DFT results

Calculations on [Ti(C₂H₅O₇P₂)(OH)(H₂O)₃]− in water (octahedral, doublet, ligand bound by 2 phosphoryl O, protonated at alcohol O and phosphoryl O; ligand, in any protonation state: 1-hydroxyethane-1,1-diphosphonate) with B3LYP-D4/C-PCM with 12 explicit outer waters yield a mean bond length from Ti to the ligand's phosphoryl O of 2.025 Å, a mean bond length from Ti to hydroxide of 1.917 Å, a mean bond length from Ti to water of 2.162 Å, a number of hydrogen bonds donated to the outer waters of 5 and a number of hydrogen bonds accepted from the outer waters of 10.